First-principles data

Crystal  Space group  Functional  Highest Γ-point phonon frequency of the simulation cell [1/cm]
β-V2Zn2O7  C2/m, no. 12  PBEsol  896.5